Calculated properties

Ga3In in R-3m | r2SCAN | formation energy 0.09 eV atom⁻¹
BrHgInTe2 in Pmn21 | r2SCAN+rVV10 | formation energy -0.46 eV atom⁻¹
PdTaTe5 in Cmcm | r2SCAN+rVV10 | formation energy -0.36 eV atom⁻¹
P2Sn2Sr in R-3m | r2SCAN | formation energy -0.60 eV atom⁻¹
Mg2PdO4 in Imma | r2SCAN | formation energy -1.94 eV atom⁻¹
AuO8RbSe2 in C2/m | r2SCAN+rVV10 | formation energy -0.83 eV atom⁻¹
AgBrClCs in P4/nmm | r2SCAN+rVV10 | formation energy -1.37 eV atom⁻¹
AsRhTe in P213 | r2SCAN+rVV10 | formation energy -0.57 eV atom⁻¹
SSb2Te2 in R-3m | rev-vdW-DF2 | formation energy -0.19 eV atom⁻¹
CuS2Y in Pnma | r2SCAN | formation energy -1.60 eV atom⁻¹
CuAuH2S2 in P2/c | r2SCAN+D4 | formation energy -0.12 eV atom⁻¹
KNaPb2 in R-3m | r2SCAN+rVV10 | formation energy -0.22 eV atom⁻¹